Simulation summary

crystal	symmetry	method	result	measured
Mg13Ni2Pb2	I4/mmm	r2SCAN	density 3.91 g/cm³; energy above competing phases 33 meV/atom; cohesive energy 2.26 eV/atom; states at Fermi level 0.29 per eV per atom	-
Be$_{11}$C$_{4}$N$_{2}$	Pm	r2SCAN+rVV10	magnetic moment 0.0 μB/atom	-
Bi$_{2}$VO$_{5}$	I4mm	r2SCAN+U	density 8.06 g/cm³; energy above competing phases 69 meV/atom	-
Dy2S3	Pnma	PBE	density 6.47 g/cm³; energy above competing phases 15 meV/atom	density 6.5 g/cm³ (type A)
BaMnSbF	P4/nmm	PBE	volume 24 Å³/atom	-
Hf$_{4}$AlB$_{4}$	Immm	the learned potential PET-MAD, at its own relaxed structure and not DFT's	volume, as a learned potential alone relaxes it 12.98 Å³ per atom; formation energy, as a learned potential alone relaxes it -0.832 eV per atom; energy above rivals, as a learned potential alone relaxes it 27 meV per atom	-
LuYN2	P4/mmm	r2SCAN+rVV10	magnetic moment 0.0 μB/atom	-
U2ZrSe3S3	P-62m	r2SCAN	bulk modulus 105 GPa	-